First-principles data

aqueous-phase scission of the germanium–oxygen bond in Ge(OH)-OGeOH (a molecular model for GeO) by HF, explicit solvation by 3 further H2O, 1 mol dm⁻³ etchant, by an associative mechanism; ωB97M-V/SMD//B3LYP-D4 (remark: this method missed its lab check); electronic energy of the post-reaction complex with respect to the separated reactants -83.3 kJ/mol